Calculated properties

vdW-DF predicts that Co₂Al₅ [P6₃/mmc] has a density of electronic states g(E) within roughly 0.4 eV on either side of the Fermi level of 0.279 states/eV per atom.
vdW-DF gives the (110) surface of ScAuAgGa [F-43m] (4.6 Å film) an E_vac − E_F of 3.77 eV.
DFT-r2SCAN gives a (112̄0)-oriented GaAl₃As₃Sb surface [P3m1] (slab thickness = 6.1 Å) a theoretical VBM–CBM gap of 0.97 eV.
DFT-PBEsol gives Ca₂SCl₂ [R3̄m] a harmonic mean of the directional hole effective masses of 0.975 m₀.
SOGGA gives a Be atom occupying a Ni lattice site (Be_Ni) in BaNiO₃ [P6₃mc] (1 in every 6 substituted) (remark: doubtful: it includes the strain energy of another functional's geometry) an energy of substitution of -0.59 eV.
r2SCAN+D3(BJ) gives a 2D sheet of InAt₃ [C2/m] (1 layer thick) a theoretical VBM–CBM gap of 1.67 eV.
DFT-r2SCAN predicts that a (112̄0)-oriented BaSrPt surface [P3m1] (slab thickness = 8.8 Å) has a γ_surf of 0.56 J m-2.
DFT (LDA) gives a (1 1 0)-oriented VMo₃ surface [Fm3̄m] (slab thickness = 8.7 Å) (remark: doubtful: it includes the strain energy of another functional's geometry) a γ_surf of 3.23 J m-2.